bare Al(111), C atom (in C3H9Pt; bonded to 3 H and Pt; C-Pt 2.20 Å) of reacted Pt(MeCp)Me3 (split into C3H9Pt (on Al) and C6H7 (on Al)), coverage 0.91 per nm² by r2SCAN ΔSCF on r2SCAN+rVV10 geometries (remark: not checked against measurements; other products may be lower) → core-level C 1s binding-energy shift (relative to C bonded to 3 H and Pt in gaseous Pt(MeCp)Me3, after adding the adsorbate-free surface's work function) -1.37 eV, initial-state part of the C 1s shift (relative to C bonded to 3 H and Pt in gaseous Pt(MeCp)Me3, after adding the adsorbate-free surface's work function) 0.88 eV, final-state (screening) part of the C 1s shift (relative to C bonded to 3 H and Pt in gaseous Pt(MeCp)Me3, after adding the adsorbate-free surface's work function) -2.25 eV
clean β-Si3N4(0001) surface, C atom (in C4H10AlO; bonded to 3 H and Al) of the adsorbed product of the step AlMe2(OiPr) → AlMe(OiPr)* + Me*, adsorbate coverage of 0.67 per nm² by PBEsol ΔSCF on r2SCAN+rVV10 geometries (remark: not checked against measurements; the surface is metastable, as it has a lower form; the product may have lower forms) → core-level C 1s binding-energy shift (relative to C bonded to 3 H and Al in gaseous AlMe2(OiPr)) -0.69 eV
fluorinated (-111) surface of monoclinic HfO2 with 18.3 F atoms per nm², C atom (bonded to 3 H and C; one of 4 alike) of intact adsorbed SiH3(NiPr2), adsorbate coverage of 0.76 per nm² by PBEsol ΔSCF on r2SCAN+rVV10 geometries (remark: not checked against measurements; the surface is metastable, as it has a lower form; a bond of the surface opens) → core-level C 1s binding-energy shift (relative to C bonded to 3 H and C in gaseous SiH3(NiPr2)) -0.26 eV
α-cristobalite SiO2(101) with 4.9 single silanols per nm², C atom (in C12H31GaN3; bonded to 2 H, N and C; C-N 1.49 Å, C-C 1.51 Å; one of 2 alike) of reacted Ga(NEt2)3 (turned into C12H31GaN3 (with H from the slab, on O)), coverage 0.61 per nm² by r2SCAN ΔSCF on r2SCAN+rVV10 geometries (remark: not checked against measurements; other products may be lower) → core-level C 1s binding-energy shift (relative to C bonded to 2 H, N and C in gaseous Ga(NEt2)3) 0.88 eV, initial-state part of the C 1s shift (relative to C bonded to 2 H, N and C in gaseous Ga(NEt2)3) 1.38 eV, final-state (screening) part of the C 1s shift (relative to C bonded to 2 H, N and C in gaseous Ga(NEt2)3) -0.50 eV
Ge(100)-(2×1) with two Cl atoms per dimer, one at each end, C atom (in C8H24HfN4; bonded to 3 H and N; C-N 1.45 Å; one of 6 alike) of reacted Hf(NMe2)4 (turned into C8H24ClHfN4 (with Cl from the slab, on Ge)), adsorbate coverage of 0.78 per nm² by PBEsol ΔSCF on r2SCAN+rVV10 geometries (remark: not checked against measurements; other products may be lower) → core-level C 1s binding-energy shift (relative to C bonded to 3 H and N in gaseous Hf(NMe2)4, a mean over 8 such atoms) -0.18 eV
bare W(110), C atom (in C5H13O2Si; bonded to 2 H and 2 C) of reacted Si(nPr)(OMe)3 (split into C5H13O2Si (on W) and CH3O (on W)), coverage 0.67 per nm² by r2SCAN ΔSCF on r2SCAN+rVV10 geometries (remark: not checked against measurements; other products may be lower; a charge-transfer final state, so the main line may lie higher) → core-level C 1s binding-energy shift (relative to C bonded to 2 H and 2 C in gaseous Si(nPr)(OMe)3, after adding the adsorbate-free surface's work function) -0.71 eV, final-state (screening) part of the C 1s shift (relative to C bonded to 2 H and 2 C in gaseous Si(nPr)(OMe)3, after adding the adsorbate-free surface's work function) -1.60 eV
dimerized (100) surface of Si0.5Ge0.5 with (2×1) periodicity and one chlorine atom adsorbed on each dimer atom, C atom (in C5H5Mg; bonded to H, 2 C and Mg; one of 5 alike) of reacted MgCp2 (turned into C10H10ClMg (with Cl from the slab, on Cl and Si)), adsorbate coverage of 0.82 per nm² by PBEsol ΔSCF on r2SCAN+rVV10 geometries (remark: not checked against measurements; one random arrangement of the alloy; other products may be lower) → core-level C 1s binding-energy shift (relative to C bonded to H, 2 C and Mg in gaseous MgCp2) -0.66 eV
amorphous Ta2O5 with 4.7 OH per nm², C atom (in C7H12HfNO; bonded to H, 2 C and Hf; one of 5 alike) of the adsorbed product of the step O-Hf(C5H5)(NMe2)2* + H2O → O-Hf(C5H5)(NMe2)(OH)* + HNMe2 (earlier: HfCp(NMe2)3 binds at O-H and loses NMe2 as HNMe2), coverage 0.79 per nm² by HSE06 ΔSCF on r2SCAN+rVV10 geometries (remark: not checked against measurements; one small patch, and a learned potential made the glass; the surface is metastable, as it has a lower form; the product may have lower forms) → core-level C 1s binding-energy shift (relative to C bonded to H, 2 C and Hf in gaseous HfCp(NMe2)3) -0.47 eV
(2×2) phase of fcc-site O on Pt(111) at 1/4 ML coverage, C atom (in C8H10O2Ru; bonded to O and Ru, and to Pt of the surface; one of 2 alike) of the adsorbed product of the step Ru(dmbd)(CO)3 → Ru(dmbd)(CO)2* + CO* (dmbd = 2,3-dimethylbutadiene), adsorbate coverage of 0.94 per nm² by r2SCAN ΔSCF on r2SCAN+rVV10 geometries (remark: not checked against measurements; the program warned about the relaxation's electronic state; the product may have lower forms) → core-level C 1s binding-energy shift (relative to C bonded to O and Ru in gaseous Ru(dmbd)(CO)3, after adding the adsorbate-free surface's work function) -1.53 eV, initial-state part of the C 1s shift (relative to C bonded to O and Ru in gaseous Ru(dmbd)(CO)3, after adding the adsorbate-free surface's work function) 1.06 eV, final-state (screening) part of the C 1s shift (relative to C bonded to O and Ru in gaseous Ru(dmbd)(CO)3, after adding the adsorbate-free surface's work function) -2.59 eV
AlN(0001) slab with three F adatoms per four first-layer Al atoms, C atom (bonded to H and 2 C) of intact adsorbed acetylacetone (enol), adsorbate coverage of 1.00 per nm² by r2SCAN ΔSCF on r2SCAN+rVV10 geometries (remark: not checked against measurements; the slab has an unscreened polarization field; a bond of the surface opens) → core-level C 1s binding-energy shift (relative to C bonded to H and 2 C in gaseous Hacac) 0.73 eV, initial-state part of the C 1s shift (relative to C bonded to H and 2 C in gaseous Hacac) 1.77 eV, final-state (screening) part of the C 1s shift (relative to C bonded to H and 2 C in gaseous Hacac) -1.04 eV
bare Cu(111), C atom (in C2H5; bonded to 3 H and C; one of 2 alike) of the adsorbed product of the step ZnEt* → Zn* + Et* (earlier: ZnEt2 dissociates at its bond to Et), coverage 1.14 per nm² by PBEsol ΔSCF on r2SCAN+rVV10 geometries (remark: not checked against measurements; the product may have lower forms) → core-level C 1s binding-energy shift (relative to C bonded to 3 H and C in gaseous ZnEt2, after adding the adsorbate-free surface's work function) -1.12 eV
hydroxylated (0001) surface of α-Al2O3 with a bridging OH density of 15.3 nm⁻², C atom (in C4H10O2Sb; bonded to 3 H and C; one of 2 alike) of the adsorbed product of the step O-H* + Sb(OEt)3 → O-Sb(OEt)2* + EtOH, adsorbate coverage of 0.73 per nm² by PBEsol ΔSCF on r2SCAN+rVV10 geometries (remark: not checked against measurements; the product may have lower forms; less sure, as electrons probably drifted into a level that the hole pulls down) → core-level C 1s binding-energy shift (relative to C bonded to 3 H and C in gaseous Sb(OEt)3) -1.15 eV
clean Ru(0001), C atom (bonded to H, O and 2 C; C-O 1.42 Å, C-C 1.52 Å) of intact adsorbed Hf(OiPr)4, adsorbate coverage of 0.63 per nm² by PBEsol ΔSCF on r2SCAN+rVV10 geometries (remark: not checked against measurements; a charge-transfer final state, so the main line may lie higher) → core-level C 1s binding-energy shift (relative to C bonded to H, O and 2 C in gaseous Hf(OiPr)4, after adding the adsorbate-free surface's work function) -0.31 eV
bare Si(100), with buckled dimers (p(2×2)), C atom (bonded to 3 H and N; one of 4 alike) of intact adsorbed Hf(NEtMe)4, coverage 0.42 per nm² by HSE06 ΔSCF on r2SCAN+rVV10 geometries (remark: not checked against measurements) → core-level C 1s binding-energy shift (relative to C bonded to 3 H and N in gaseous Hf(NEtMe)4, a mean over 4 such atoms) 0.04 eV
structurally distorted (100)-oriented cubic TaN with a bare surface, C atom (bonded to H and 2 C, and to Ta of the surface; C-C 1.39 to 1.52 Å, C-surface Ta 2.47 Å) of intact adsorbed Ru(EtCp)2, adsorbate coverage of 0.65 per nm² by RPBE ΔSCF on r2SCAN+rVV10 geometries (remark: not checked against measurements; the thin slab distorts; the surface is metastable, as it has a lower form; a lower magnetic state wasn't used; partly dissociated, with a bond stretched by over 18%; the slab is probably too thin, so it may be 0.4 eV off; a bond of the surface opens) → core-level C 1s binding-energy shift (relative to C bonded to H, 2 C and Ru in gaseous Ru(EtCp)2, 1.43, 1.43 and 2.18 Å from its heavy neighbours, after adding the adsorbate-free surface's work function) -2.54 eV
unterminated 4H-SiC(11-20) surface, C atom (in C2H5; bonded to 3 H and C) of reacted ZnEt2 (split into C2H5Zn (on C and Si) and C2H5 (on Si)), adsorbate coverage of 0.93 per nm² by HSE06 ΔSCF on r2SCAN+rVV10 geometries (remark: not checked against measurements; other products may be lower) → core-level C 1s binding-energy shift (relative to C bonded to 3 H and C in gaseous ZnEt2) -0.11 eV
hydroxylated wurtzite ZnO(0001), with 5.6 bridging OH per nm², C atom (in C7H19N2Sn; bonded to 3 H and C; one of 2 alike) of the adsorbed product of the step O-H* + Sn(iPr)(NMe2)3 → O-Sn(iPr)(NMe2)2* + HNMe2, coverage 0.92 per nm² by HSE06 ΔSCF on r2SCAN+rVV10 geometries (remark: not checked against measurements; the slab has an unscreened polarization field; the product may have lower forms) → core-level C 1s binding-energy shift (relative to C bonded to 3 H and C in gaseous Sn(iPr)(NMe2)3) -1.51 eV
hydroxyl-terminated hexagonal La2O3(0001) with a surface OH density of 10.0 nm⁻², C atom (in C2H6AlO; bonded to 3 H and C) of the adsorbed product of the step O-AlEt2* + H2O → O-AlEt(OH)* + C2H6 (earlier: AlEt3 monomer binds at O-H and loses Et as C2H6), adsorbate coverage of 0.83 per nm² by r2SCAN ΔSCF on r2SCAN+rVV10 geometries (remark: not checked against measurements; one of several forms of this termination; the surface is metastable, as it has a lower form; the product may have lower forms; a little less sure, as it converged slowly) → core-level C 1s binding-energy shift (relative to C bonded to 3 H and C in gaseous AlEt3) -1.30 eV, final-state (screening) part of the C 1s shift (relative to C bonded to 3 H and C in gaseous AlEt3) -1.00 eV
clean Co(0001), C atom (in CH3; bonded to 3 H, and to 3 Co of the surface) of reacted SiMe3(NHSiMe3) (split into C5H16NSi2 (on Co) and CH3 (on Co)), adsorbate coverage of 0.68 per nm² by PBEsol ΔSCF on r2SCAN+rVV10 geometries (remark: not checked against measurements; other products may be lower) → core-level C 1s binding-energy shift (relative to C bonded to 3 H and Si in gaseous SiMe3(NHSiMe3), after adding the adsorbate-free surface's work function) -0.56 eV
hydroxylated monoclinic ZrO2(-111), with 4.5 bridging OH per nm², C atom (bonded to 2 H and 2 C; one of 2 alike) of intact adsorbed BuNH2, coverage 0.75 per nm² by r2SCAN ΔSCF on r2SCAN+rVV10 geometries (remark: not checked against measurements; a bond of the surface opens) → core-level C 1s binding-energy shift (relative to C bonded to 2 H and 2 C in gaseous BuNH2, a mean over 2 such atoms) -0.79 eV, initial-state part of the C 1s shift (relative to C bonded to 2 H and 2 C in gaseous BuNH2, a mean over 2 such atoms) 0.23 eV, final-state (screening) part of the C 1s shift (relative to C bonded to 2 H and 2 C in gaseous BuNH2, a mean over 2 such atoms) -1.02 eV
bare Ta(110), C atom (in C3H9Si; bonded to 3 H and Si) of reacted SiHMe3 (split into C3H9Si (on Ta) and H (on Ta)), coverage 0.81 per nm² by r2SCAN ΔSCF on r2SCAN+rVV10 geometries (remark: not checked against measurements; other products may be lower) → core-level C 1s binding-energy shift (relative to C bonded to 3 H and Si in gaseous SiHMe3, after adding the adsorbate-free surface's work function) -1.21 eV, initial-state part of the C 1s shift (relative to C bonded to 3 H and Si in gaseous SiHMe3, after adding the adsorbate-free surface's work function) 1.11 eV, final-state (screening) part of the C 1s shift (relative to C bonded to 3 H and Si in gaseous SiHMe3, after adding the adsorbate-free surface's work function) -2.32 eV
clean anatase TiO2(101) surface, C atom (bonded to 2 H, C and Al, and to Ti of the surface) of intact adsorbed AlEt3, adsorbate coverage of 0.86 per nm² by r2SCAN ΔSCF on r2SCAN+rVV10 geometries (remark: not checked against measurements; at best metastable, as a reacted form is lower) → core-level C 1s binding-energy shift (relative to C bonded to 2 H, C and Al in gaseous AlEt3) -0.61 eV, initial-state part of the C 1s shift (relative to C bonded to 2 H, C and Al in gaseous AlEt3) 1.04 eV, final-state (screening) part of the C 1s shift (relative to C bonded to 2 H, C and Al in gaseous AlEt3) -1.65 eV
clean Rh(111), C atom (in C8H24N4Ta; bonded to 3 H and N; one of 8 alike) of reacted Ta(NMe2)5 (split into C8H24N4Ta (on Rh) and C2H6N (on Rh)), adsorbate coverage of 1.01 per nm² by PBEsol ΔSCF on r2SCAN+rVV10 geometries (remark: not checked against measurements; other products may be lower; the hole is probably overscreened in this small cell; a charge-transfer final state, so the main line may lie higher) → core-level C 1s binding-energy shift (relative to C bonded to 3 H and N in gaseous Ta(NMe2)5, after adding the adsorbate-free surface's work function) 0.66 eV
InP(110) (clean surface), C atom (bonded to 3 H and N; one of 6 alike) of intact adsorbed HfCp(NMe2)3, adsorbate coverage of 0.68 per nm² by HSE06 ΔSCF on r2SCAN+rVV10 geometries (remark: not checked against measurements) → core-level C 1s binding-energy shift (relative to C bonded to 3 H and N in gaseous HfCp(NMe2)3) 0.35 eV